First-principles data

AgCuZnGeTe₄ in No. 82, (001) in-plane biaxial strain of +0.75%
functional: r2SCAN
strain normal to the (001) plane: -0.937 %

CsRbTe in P4/nmm, -1.5% biaxial strain in the (001) plane
functional: r2SCAN
strain normal to the (001) plane: 1.361 %

MgTa2O6 in P42/mnm, +1.5% biaxial strain in the (001) plane
functional: r2SCAN
strain normal to the (001) plane: -0.838 %

Pd₈TeS in No. 81, (001) in-plane biaxial strain of -2.4%
functional: r2SCAN
strain normal to the (001) plane: 3.933 %

GeSi7 in I-42m, +2% biaxial strain in the (001) plane
functional: r2SCAN
strain normal to the (001) plane: -1.457 %

MnGaSi in No. 139, (001) in-plane biaxial strain of +1%
functional: r2SCAN
strain normal to the (001) plane: -0.618 %

FeCoNi₂ in No. 123, (001) in-plane biaxial strain of +2%
functional: r2SCAN
strain normal to the (001) plane: -1.963 %

Ge₃Si₂C in No. 119, (001) in-plane biaxial strain of +0.5%
functional: r2SCAN
strain normal to the (001) plane: -0.317 %

BaSb₂O₆ in No. 123, (001) in-plane biaxial strain of -2%
functional: r2SCAN
strain normal to the (001) plane: 1.506 %

CdZn₂S₃ in No. 119, (001) in-plane biaxial strain of +3%
functional: r2SCAN
strain normal to the (001) plane: -3.872 %

La₃Ga₂ in No. 139, (001) in-plane biaxial strain of -1.5%
functional: r2SCAN
strain normal to the (001) plane: 2.355 %

Si₅C in No. 119, (001) in-plane biaxial strain of +0.75%
functional: r2SCAN
strain normal to the (001) plane: -0.513 %

K₄GaBr₅ in No. 79, (001) in-plane biaxial strain of +1%
functional: r2SCAN
strain normal to the (001) plane: -0.249 %

HfZrO₄ in No. 119, (001) in-plane biaxial strain of -1.5%
functional: r2SCAN
strain normal to the (001) plane: 1.953 %

RuO2 in P42/mnm, -2.25% biaxial strain in the (001) plane
functional: r2SCAN
strain normal to the (001) plane: 1.619 %

NH₄At in No. 44, (001) in-plane biaxial strain of -2%
functional: r2SCAN
strain normal to the (001) plane: 1.910 %